Computed values

## wz-Al₀.₇₅Sc₀.₂₅N with a cation-site La concentration of 16.7%, (0001) film, εxx = εyy = -1%, single SQS cell (Al₂₈Sc₁₂La₈N₄₈)
r2SCAN+rVV10 results
remark: not checked against measurements
longitudinal sound speed along c at open circuit: 7.76 km/s

## wz-AlN with a cation-site Sc concentration of 29.2%, no applied stress, one SQS realization with cell contents Al₃₄Sc₁₄N₄₈
PBEsol results
longitudinal sound speed along c at open circuit: 8.80 km/s

## wurtzite-type AlN containing O at 6.25% of anion sites and charge-balancing cation vacancies at 2.08% of cation sites, (0001) film, biaxial misfit strain +3%, Al₄₇N₄₅O₃ computational cell
r2SCAN+rVV10 results
remark: not checked against measurements
longitudinal sound speed along c at open circuit: 10.21 km/s

## wurtzite Al₀.₆₇Sc₀.₃₃N with Ti on 2.08% of the cation sites and C on 2.08% of the anion sites, no applied stress, one SQS realization with cell contents Al₃₁Sc₁₆TiCN₄₇
r2SCAN+rVV10 results
longitudinal sound speed along c at open circuit: 8.73 km/s